* fcc Al(111)/bcc Ta(110)/fcc Al(111) trilayer with a spacer 4 atomic planes thick, listed from the bottom up, matched at 6:5:6 surface cells, strained by up to 3.1%, each crystal's close-packed rows turned from the last one's by 19° then 19°, the two leads twinned: r2SCAN + Landauer transport (remark: this method missed its lab check on sharp joins of pure metals; an idealized interface) areal resistance 1.80 fΩ m², R̄ 71.9 %, G/A (Landauer) 0.3999 ×10¹⁵ S/m²